First-principles data

Compound; Space group; Case; Theory; Remark; Surface energy per unit area [J/m^2]
(110)-oriented tetragonal MnFe8 surface; I4/mmm, tetragonal; film thickness 11.8 Å; WC; doubtful: it includes the strain energy of another functional's geometry; 2.9
Sr2AlO4; I4/mmm; (001) surface, 6.2 Å film; DFT (r2SCAN); -; 0.7
(110)-oriented orthorhombic Ag3PTe4 surface; Pmn21, orthorhombic; film thickness 11.3 Å; PET-OMAD-S (machine-learned potential); -; 0.1
(010)-oriented orthorhombic Mg3S2Se surface; Immm, orthorhombic; film thickness 13.2 Å; DFT-PBEsol; -; 0.5
(100)-oriented tetragonal Ga3Al2N2P3 surface; I-4m2, tetragonal; film thickness 3.6 Å; HSE12s; doubtful: it includes the strain energy of another functional's geometry; 0.6
(110)-oriented tetragonal Sc4ZrAg5 surface; P4/mmm, tetragonal; film thickness 4.7 Å; DFT-PBEsol; -; 1.3
(11-20)-oriented rhombohedral BaSrPdGa surface; R3m, rhombohedral; film thickness 8.9 Å; MACE-MPA-0 (machine-learned potential); -; 0.5
(100)-oriented tetragonal Li2MgTiO4 surface; I-4m2, tetragonal; film thickness 10.1 Å; SOGGA; doubtful: it includes the strain energy of another functional's geometry; 0.8